Computed values

ωB97X-D3(BJ) predicts that gaseous GeH2I2⁻ (doublet, anion of: diiodogermane) has a zero-point vibrational energy (ZPVE) of 0.423 eV, a min. harmonic vib. freq. of 59 cm^-1 and a harmonic wavenumber of the highest-frequency mode of 2065 cm^-1.

ωB97X-D3(BJ) gives gaseous MoO2F2⁻ (doublet, anion of: difluorodioxomolybdenum) a zero-point vibrational energy (ZPVE) of 0.264 eV, a min. harmonic vib. freq. of 145 cm^-1 and a harmonic wavenumber of the highest-frequency mode of 1012 cm^-1.

ωB97X-D3(BJ) gives gaseous Nb(O)H⁺ (doublet, cation of: hydridooxoniobium) a zero-point vibrational energy (ZPVE) of 0.230 eV.

ωB97X-D3(BJ) gives gaseous Mg(NHMe)2⁻ (doublet, anion of: bis(methylamido)magnesium) a zero-point vibrational energy (ZPVE) of 2.845 eV.

ωB97X-D3(BJ) predicts that gaseous InMeCl2⁺ (doublet, cation of: dichloro(methyl)indium) has a zero-point vibrational energy (ZPVE) of 0.977 eV, a min. harmonic vib. freq. of 6 cm^-1 and a harmonic wavenumber of the highest-frequency mode of 3261 cm^-1.

ωB97X-D3(BJ) gives gaseous CS⁻ (doublet, anion of: carbon monosulfide) a zero-point vibrational energy (ZPVE) of 0.065 eV and a harmonic vibrational frequency of 1050 cm^-1.

ωB97X-D3(BJ) predicts that gaseous Al(OEt) (name: ethoxoaluminium) has a zero-point vibrational energy (ZPVE) of 1.919 eV.

ωB97X-D3(BJ) gives gaseous InFBr2⁺ (doublet, cation of: dibromofluoroindium) a zero-point vibrational energy (ZPVE) of 0.090 eV.

ωB97X-D3(BJ) predicts that gaseous GeMe3(OCH2CF3) (name: trimethyl(2,2,2-trifluoroethoxy)germane) has a zero-point vibrational energy (ZPVE) of 4.322 eV.

ωB97X-D3(BJ) predicts that gaseous SiMe3(NC4H8)⁺ (doublet, cation of: trimethyl(pyrrolidino)silane) has a zero-point vibrational energy (ZPVE) of 6.293 eV.

ωB97X-D3(BJ) gives gaseous ZnEtCl⁻ (doublet, anion of: chloro(ethyl)zinc) a zero-point vibrational energy (ZPVE) of 1.747 eV.

ωB97X-D3(BJ) gives gaseous SiH2I2⁺ (doublet, rearranged, cation of: diiodosilane) a zero-point vibrational energy (ZPVE) of 0.512 eV, a min. harmonic vib. freq. of 119 cm^-1 and a harmonic wavenumber of the highest-frequency mode of 2367 cm^-1.

ωB97X-D3(BJ) predicts that gaseous AuMe(N2) (name: (dinitrogen)(methyl)gold) has a zero-point vibrational energy (ZPVE) of 1.192 eV, a min. harmonic vib. freq. of 90 cm^-1 and a harmonic wavenumber of the highest-frequency mode of 3140 cm^-1.

ωB97X-D3(BJ) predicts that gaseous Al(vinyl)2⁺ (singlet, cation of: divinylaluminium) has a zero-point vibrational energy (ZPVE) of 2.309 eV.

ωB97X-D3(BJ) gives gaseous AlMe2(SiH3) (name: dimethyl(silyl)aluminium) a zero-point vibrational energy (ZPVE) of 2.595 eV.

ωB97X-D3(BJ) gives gaseous MoClBr (name: bromochloromolybdenum) a zero-point vibrational energy (ZPVE) of 0.047 eV.

ωB97X-D3(BJ) gives gaseous HNC⁺ (doublet, cation of: hydrogen isocyanide) a zero-point vibrational energy (ZPVE) of 0.447 eV.

ωB97X-D3(BJ) gives gaseous Hf(vinyl)(OMe)3 (name: trimethoxo(vinyl)hafnium) a zero-point vibrational energy (ZPVE) of 4.515 eV.

ωB97X-D3(BJ) gives gaseous WH⁻ (quintet, anion of: tungsten monohydride) a zero-point vibrational energy (ZPVE) of 0.102 eV and a harmonic vibrational frequency of 1642 cm^-1.

ωB97X-D3(BJ) gives gaseous TiH3Cl (name: chlorotrihydridotitanium) a zero-point vibrational energy (ZPVE) of 0.515 eV, a min. harmonic vib. freq. of 351 cm^-1 and a harmonic wavenumber of the highest-frequency mode of 1853 cm^-1.

ωB97X-D3(BJ) gives gaseous GaHMeCl⁻ (doublet, anion of: chlorohydrido(methyl)gallium) a zero-point vibrational energy (ZPVE) of 1.149 eV, a min. harmonic vib. freq. of 107 cm^-1 and a harmonic wavenumber of the highest-frequency mode of 3121 cm^-1.

ωB97X-D3(BJ) gives gaseous AlCl(OMe) (name: chloro(methoxo)aluminium) a zero-point vibrational energy (ZPVE) of 1.188 eV, a min. harmonic vib. freq. of 84 cm^-1 and a harmonic wavenumber of the highest-frequency mode of 3116 cm^-1.

ωB97X-D3(BJ) gives gaseous BH2(vinyl)⁺ (doublet, cation of: vinylborane) a zero-point vibrational energy (ZPVE) of 1.622 eV, a min. harmonic vib. freq. of 272 cm^-1 and a harmonic wavenumber of the highest-frequency mode of 3240 cm^-1.

ωB97X-D3(BJ) gives gaseous WSF4⁺ (doublet, cation of: tetrafluorosulfidotungsten) a zero-point vibrational energy (ZPVE) of 0.308 eV, a min. harmonic vib. freq. of 125 cm^-1 and a harmonic wavenumber of the highest-frequency mode of 798 cm^-1.

ωB97X-D3(BJ) gives gaseous [(AlI3)2]⁻ (doublet, rearranged, anion of: aluminium triiodide dimer) a zero-point vibrational energy (ZPVE) of 0.174 eV, a min. harmonic vib. freq. of 16 cm^-1 and a harmonic wavenumber of the highest-frequency mode of 410 cm^-1.

ωB97X-D3(BJ) predicts that gaseous HfMeCl (name: chloro(methyl)hafnium) has a zero-point vibrational energy (ZPVE) of 0.924 eV, a min. harmonic vib. freq. of 74 cm^-1 and a harmonic wavenumber of the highest-frequency mode of 3159 cm^-1.

ωB97X-D3(BJ) predicts that gaseous CH2CN⁺ (singlet, cation of: cyanomethyl radical) has a zero-point vibrational energy (ZPVE) of 0.866 eV, a min. harmonic vib. freq. of 255 cm^-1 and a harmonic wavenumber of the highest-frequency mode of 3220 cm^-1.

ωB97X-D3(BJ) predicts that gaseous Si(OH)(OtBu)⁺ (doublet, cation of: (tert-butoxo)(hydroxo)silicon) has a zero-point vibrational energy (ZPVE) of 3.831 eV.

ωB97X-D3(BJ) gives gaseous WOF2⁻ (doublet, anion of: difluorooxotungsten) a zero-point vibrational energy (ZPVE) of 0.166 eV.

ωB97X-D3(BJ) gives gaseous GeH(OH) (name: hydrido(hydroxo)germanium) a zero-point vibrational energy (ZPVE) of 0.550 eV.

ωB97X-D3(BJ) predicts that gaseous MoCpMe⁺ (quartet, cation of: (cyclopentadienyl)(methyl)molybdenum) has a zero-point vibrational energy (ZPVE) of 3.236 eV.

ωB97X-D3(BJ) predicts that gaseous Zn(SH)2⁺ (doublet, cation of: bis(sulfanyl)zinc) has a zero-point vibrational energy (ZPVE) of 0.480 eV, a min. harmonic vib. freq. of 75 cm^-1 and a harmonic wavenumber of the highest-frequency mode of 2723 cm^-1.